Computed values

We ran PET-OMAD-S (machine-learned potential) on In2GaAlSb4 in Pm (+1.6% biaxial strain in the (100) plane, other dimensions held) and found that its energy relative to the unstrained cell is 4.839 meV/atom and its mean in-plane stress, positive in tension is 1.481 GPa.
We ran PET-OMat-S (machine-learned potential) on ZrNbN₂ in Imma (uniaxial strain ε = +1% along [100]) and found that its energy relative to the unstrained cell is 0.776 meV/atom and its uniaxial stress, positive in tension is 2.193 GPa.
We ran PBEsol on In₃PAsSb in Cm (under biaxial strain of +1.2% in the (100) plane) and found that its energy relative to the unstrained cell is 2.253 meV/atom and its mean in-plane stress, positive in tension is 1.236 GPa.
We ran PBEsol on double perovskite Ba₂ZnMoO₆ (-2.25% equibiaxial strain in (001), other strain components zero) and found that its energy relative to the unstrained cell is 14.79 meV/atom and its mean in-plane stress, positive in tension is -8.215 GPa.
We ran PET-OMat-S+D3(BJ) (machine-learned potential) on a sheet of WSSe (uniaxial strain of +2% parallel to the shortest primitive vector) and found that its energy relative to the unstrained cell is 4.326 meV/atom and its uniaxial stress, positive in tension is 2.268 N/m.
When NaSb₃O₉ in P6/mmm (under biaxial strain of +1% in the (0001) plane) is calculated with PBE, the energy relative to the unstrained cell is 3.025 meV/atom and the mean in-plane stress, positive in tension is 3.248 GPa.
When Rb₂PdF₆ in Fm-3m (-3% equibiaxial strain in (001), other strain components zero) is calculated with PBEsol, the energy relative to the unstrained cell is 4.802 meV/atom and the mean in-plane stress, positive in tension is -1.480 GPa.
We ran PET-MAD-S 1.6 (machine-learned potential) on RbPb2PBr2 in P-6m2 (-1% biaxial strain in the (0001) plane) and found that its energy relative to the unstrained cell is 1.009 meV/atom and its mean in-plane stress, positive in tension is -0.505 GPa.
We ran SevenNet-l3i5 (machine-learned potential) on MgCd3ZnTe5 in Cm (+2% biaxial strain in the (001) plane, other dimensions held) and found that its energy relative to the unstrained cell is 6.598 meV/atom and its mean in-plane stress, positive in tension is 1.457 GPa.
We ran PET-OMat-S+D3(BJ) (machine-learned potential) on pyrochlore cadmium pyrotantalate (+2.25% [001]/[110] shear strain) and found that its energy relative to the unstrained cell is 1.917 meV/atom and its shear stress is 2.106 GPa.
We ran r2SCAN on hexagonal-diamond Ge in P63/mmc (+1.5% shear strain between [1-100] and [0001]) and found that its energy relative to the unstrained cell is 0.714 meV/atom and its shear stress is 0.669 GPa.
When ordered Ta₀.₅Nb₀.₅C in P-6m2 (under biaxial strain of +1.5% in the (10-10) plane) is calculated with AM05 (remark: doubtful: it includes the strain energy of another functional's geometry), the energy relative to the unstrained cell is 7.961 meV/atom.
We ran MACE-MPA-0 (machine-learned potential) on AgMn4O8 in R-3m (+0.8% uniaxial strain along [11-20]) and found that its energy relative to the unstrained cell is -4.028 meV/atom and its uniaxial stress, positive in tension is -0.251 GPa.
When ScInN2 in P4/mmm (+1% uniaxial strain along [001], other dimensions held) is calculated with r2SCAN, the energy relative to the unstrained cell is 0.969 meV/atom and the uniaxial stress, positive in tension is 2.990 GPa.
We ran PBEsol on barium metasilicate in Amm2 (under biaxial strain of +2% in the (001) plane) (remark: doubtful) and found that its energy relative to the unstrained cell is 7.526 meV/atom.
When ordered Sn₀.₂₅Si₀.₇₅ in P-4m2 (uniaxial strain ε = +0.75% along [110]) is calculated with GFN1-xTB (tight binding), the energy relative to the unstrained cell is 0.288 meV/atom and the uniaxial stress, positive in tension is 0.491 GPa.
When ordered Na₀.₅Li₀.₅S in P6₃/mmc (under biaxial strain of +2.25% in the (0001) plane) is calculated with HSE06 (remark: doubtful: it includes the strain energy of another functional's geometry), the energy relative to the unstrained cell is 5.782 meV/atom.
We ran PET-OMAD-S (machine-learned potential) on TaNbN in Cm (under biaxial strain of +1.5% in the (001) plane) and found that its energy relative to the unstrained cell is 6.233 meV/atom and its mean in-plane stress, positive in tension is 5.014 GPa.
When alpha-AuO₂F₆ (uniaxial strain ε = -3% along [100]) is calculated with rev-vdW-DF2, the energy relative to the unstrained cell is 1.215 meV/atom and the uniaxial stress, positive in tension is -0.770 GPa.
We ran LDA on antimony tritelluride in R-3m (under biaxial strain of -1.5% in the (0001) plane) and found that its energy relative to the unstrained cell is 3.429 meV/atom and its mean in-plane stress, positive in tension is -1.183 GPa.
We ran r2SCAN on SnSi₁₁ in P3m1 (-2.25% equibiaxial strain in (0001), other strain components zero) (remark: doubtful) and found that its energy relative to the unstrained cell is 16.16 meV/atom.
We ran LDA on high quartz (silicon dioxide) (under biaxial strain of +1% in the (11-20) plane) and found that its energy relative to the unstrained cell is 1.714 meV/atom and its mean in-plane stress, positive in tension is 2.096 GPa.
When MgPd₆Au in P4/mmm (under biaxial strain of +3% in the (110) plane) is calculated with PET-OMAD-S (machine-learned potential), the energy relative to the unstrained cell is 21.08 meV/atom and the mean in-plane stress, positive in tension is 7.329 GPa.
When AlGa₂SbAs₂ in P3m1 (under biaxial strain of +3% in the (10-10) plane) is calculated with HSE06 (remark: doubtful: it includes the strain energy of another functional's geometry), the energy relative to the unstrained cell is 22.17 meV/atom.
We ran PBE on ordered W₀.₅Mo₀.₅O₃ in Fm-3m (under biaxial strain of -2.4% in the (001) plane) and found that its energy relative to the unstrained cell is 31.53 meV/atom and its mean in-plane stress, positive in tension is -16.69 GPa.
When ordered Sn₀.₅Si₀.₅O₂ in Cmmm (+1.5% equibiaxial strain in (010), other strain components zero) is calculated with PW91, the energy relative to the unstrained cell is 9.315 meV/atom and the mean in-plane stress, positive in tension is 9.159 GPa.
When In2GaAlAs4 in Pmm2 (-0.8% biaxial strain in the (100) plane) is calculated with PBEsol, the energy relative to the unstrained cell is 1.420 meV/atom and the mean in-plane stress, positive in tension is -1.021 GPa.
When θ-aluminium oxide (under biaxial strain of -1.5% in the (001) plane) is calculated with SevenNet-l3i5 (machine-learned potential), the energy relative to the unstrained cell is 5.186 meV/atom and the mean in-plane stress, positive in tension is -5.685 GPa.
When MoSSe in P-6m2 (+1% uniaxial strain along [0001], other dimensions held) is calculated with SevenNet-l3i5+D3(BJ) (machine-learned potential), the energy relative to the unstrained cell is 0.309 meV/atom and the uniaxial stress, positive in tension is 0.507 GPa.
When TaNbAsP in Imm2 (+1% biaxial strain in the (001) plane) is calculated with PET-MAD-S 1.6 (machine-learned potential), the energy relative to the unstrained cell is 3.177 meV/atom and the mean in-plane stress, positive in tension is 3.034 GPa.
We ran CHGNet 0.3.0 (machine-learned potential) on ordered Mg₀.₅Cd₀.₅Cu₂SiSe₄ in Pm (under biaxial strain of -2% in the (001) plane) and found that its energy relative to the unstrained cell is 2.696 meV/atom and its mean in-plane stress, positive in tension is -0.946 GPa.
When Hf₄Zr₂C₃N₃ in Cm (under biaxial strain of -1.2% in the (010) plane) is calculated with MACE-MPA-0 (machine-learned potential), the energy relative to the unstrained cell is 6.294 meV/atom and the mean in-plane stress, positive in tension is -6.974 GPa.